Calculated properties

DFT (PBEsol) gives triclinic Ag2ZnSiSSe3 in P1, #1 a configurational energy relative to the ordered Cm structure containing 67% unlike pairs of -31.22 meV per atom.

HSE06 hybrid DFT predicts that monoclinic CdIn2SnAs3P in Cc, #9 (remark: doubtful: it includes the strain energy of another functional's geometry) has a configurational energy relative to the ordered Cm structure containing 67% unlike pairs of 16.99 meV per atom.